Simulation summary

At the PET-OMAD-S (machine-learned potential) level, tetragonal Ag3CuAl2 (#99) shows a frequency of the lowest Γ-point optical mode (negative values denote imaginary frequencies) of 58.84 cm⁻¹. According to hybrid DFT (HSE06), a (110) film of SrCaPtAu (approximately 8 Å thick, with Ag on the outermost Au sites) has a WF of 2.8 eV. According to DFT (PBEsol), orthorhombic AgCuAu2Sn2 (#71) has a calculated energy band gap of 0.0 eV. According to HISS, a tetragonal TiAu2(101) slab (#139) (d_slab = 6.3 Å) has a calculated energy band gap of 0.0 eV. At the DFT (r2SCAN) level, BeHg3TeS3 (R3m) shows a V/N of 25 Å³ per atom. At the PBEsol+DMFT level, Ta at the Ti position in orthorhombic AgCrTiS4 (#24) (1 of 4 replaced) shows a largest persistent d-electron local moment in the paramagnet of 3.163 Bohr magnetons and a largest instantaneous d-shell magnetic moment of 3.373 Bohr magnetons. According to hybrid DFT (HSE06), the (11-20) surface of GaBP2 (P3m1) (3.5 Å film) has an electron affinity χ of 3.9 eV. According to HISS, a sheet of HgSe (Pnma) (1 layer) has a calculated energy band gap of 2.0 eV. As measured, bulk HgSe (F-43m) has a band gap of 0.0 eV (zero-gap material). According to DFT (PBEsol), orthorhombic hafnium monoboride (#63) has a density of states within about 0.2 eV of the Fermi energy of 0.556 states/eV per atom and a mean Fermi speed of 4.127 10⁵ m/s. At the DFT (r2SCAN) level, rhombohedral YSc2GaN4 (#160) shows a calculated maximum gap around the Fermi energy of 0.692 eV and a calculated E_LUMO − E_HOMO of 0.692 eV. At the HSE12 level, a (001) film of CaIn2Ir4Sn4 (around 14 Å in thickness, indices relative to the ordered structure's axes, outermost Sn exchanged for Si) shows a density of states within about 0.2 eV of the Fermi energy of 0.247 states/eV per atom. According to DFT (LDA), the neutral O vacancy (site 4 of 4) in monoclinic CaSb2O4 (#12) (relative to the pure elements, supercell of 28 atoms) (remark: doubtful: it includes the strain energy of another functional's geometry) has a formation enthalpy of 4.4 eV.